Calculated properties

With r²SCAN, we obtain for Cr4MoN3 (space group #194) (remark: not the ground state; doubtful) a near-Fermi-level density of states (DOS, window half-width ≈ 0.4 eV) of 0.589 states/eV per atom, a spin polarization near E_F of 25.76 % and a maximum atom-resolved spin moment of 2.812 Bohr magnetons.

With r2SCAN+D3(BJ), we obtain for SnP (space group Cmc21) a conduction-band effective mass of 0.35 m₀.

Calculations on HfRh4SiZn2 (space group #123) with HSE06 yield a compression modulus of 215 GPa.

With MACE-MPA-0 (machine-learned potential), we obtain for ordered Sn0.5Si0.5O2 (space group #91) a largest normal-mode wavenumber at the simulation cell's Brillouin-zone center of 1102 cm^-1 and a relative energy vs. F-43m ordering of 13.82 meV/atom.

With HSE06, we obtain for ordered NaTa0.5Nb0.5O3 (space group #146) an atomic volume of 11.9 Å3/atom.

Calculations on Fe3AlN4 (space group R3m) (+2.4% biaxial strain in the (0001) plane) with TPSS yield a magnetic moment of 0.02 μB per atom.

With r²SCAN, we obtain for Rh3V2 (space group #139) a near-Fermi-level density of states (DOS, window half-width ≈ 0.2 eV) of 1.177 states/eV per atom.

With PBEsol+DMFT, we obtain for As2BaNb (space group #194) a calculated band gap E_g of 0.00 eV.

With GGA-PBEsol, we obtain for Ag7Fe (space group #139) a D_calc of 10.41 g cm⁻³, a mean nearest-neighbour distance of 2.834 Å, a cell parameter a of 5.696 Å, a c of 7.976 Å and a mean distance d_avg of the 12 nearest atoms from the Fe site of 2.839 Å.

Calculations on C3GeSi2 (space group #8) (Cm ordering, 33% unlike pairs) with r²SCAN yield an atomic volume of 10.8 Å3/atom.

Calculations on ordered Hf0.75Zr0.25Se0.75Te1.25 (space group #156) (under 2 GPa) with r2SCAN+rVV10 yield a near-Fermi-level density of states (DOS, window half-width ≈ 0.4 eV) of 0.208 states/eV per atom.

Calculations on MoSi2Ta3 (space group #42) with LDA yield a near-Fermi-level density of states (DOS, window half-width ≈ 0.2 eV) of 0.800 states/eV per atom.

With OFR2, we obtain for AsGeLa4Se2 (space group #10) (remark: doubtful: it includes the strain energy of another functional's geometry) a formation enthalpy of -1.81 eV atom⁻¹.

Calculations on Cl6Hf2Li (space group #162) (under 0.5 GPa) with BLYP yield an atomic volume of 22.8 Å3/atom.

With vdW-DF3-opt1, we obtain for GeIn4STe6 (space group P-3m1) an atomic volume of 28.8 Å3/atom.

Calculations on Ag3CuSr4Zn2 (space group #8) ((001)-plane biaxial strain: +2%) with HSE06 yield a calculated band gap E_g of 0.00 eV.

Calculations on W2SSe2Te (space group P3m1) (+1.6% biaxial strain in the (0001) plane, other dimensions held) with GW (G₀W₀@r2SCAN) yield a calculated band gap E_g of 0.87 eV.

With TPSSh, we obtain for Cd5BeS3Te3 (space group Cm) a calculated E_g (direct) of 1.549 eV.

With r²SCAN, we obtain for MgFe2O3 (space group C2/m) a near-Fermi-level density of states (DOS, window half-width ≈ 0.4 eV) of 0.282 states/eV per atom, a spin polarization near E_F of -100 % and a maximum atom-resolved spin moment of 3.661 Bohr magnetons.

With r²SCAN, we obtain for Mg3Se4Sn (space group #121) a calculated E_g (direct) of 2.017 eV.

With GGA-PBEsol, we obtain for Hf2N4Zr3 (space group #164) ((0001)-plane biaxial strain: +3%) (remark: doubtful: the average over energy may be far from the value at the Fermi level itself, and can even change the other way) a near-Fermi-level density of states (DOS, window half-width ≈ 0.2 eV) of 0.513 states/eV per atom.

With GGA-PBEsol, we obtain for Al3As4In3P2 (space group #156) an atomic volume of 24.6 Å3/atom.

With HSE12s+SOC, we obtain for Ba4BiO6 (space group #167) a calculated band gap E_g of 0.00 eV.

With HSE12, we obtain for AgCuSe4SnZn (space group #5) (ordered C2 structure) (remark: doubtful: it includes the strain energy of another functional's geometry) a relative energy vs. I-4 ordering of -5.287 meV/atom.